Simulation summary

| compound | method | remark | forward activation barrier from the adsorbed reactant [eV] |
|---|---|---|---|
| the reaction CHOH* → COH* + H* on Ir(111) | rev-vdW-DF2 | this method missed its lab check | 0.34 |